Computed values

## thermal ALD of Ru on Ru(0001) using RuCl4 and NH3, doses: 10 Pa for 2 s then 100 Pa for 10 s, with 5 s purges
a mean-field microkinetic model on RPBE//rev-vdW-DF2 (worse than guessing on published processes) results
remark: this model missed its lab check; no growth of Ru; that may be false, as this functional puts deposition too far uphill; not yet steady
net Ru atom uptake per ALD cycle at 400 °C: 0.070 atoms/nm²